The (010) facet of tantalum tungsten nitride TaWN2 (space group Cmc21) (8.7 Å film) was studied in HSE06, where its density of states within about 0.2 eV of the Fermi energy equals 0.191 states/eV per atom.

Within PBEsol, In5P3As2 (space group R-3m) is found to have a density of states within about 0.2 eV of the Fermi energy of 0.476 states/eV per atom, a G_Hill of 33.68 GPa, an E_Hill of 88.41 GPa, an elastic stiffness c11 of 122.9 GPa, an elastic stiffness c12 of 51.83 GPa and an elastic stiffness c13 of 62.93 GPa.